Computed values

At the DFT-r2SCAN level, FeIr [Pm3̄m, #221] shows an average volume per atom of 13.4 Å³ per atom.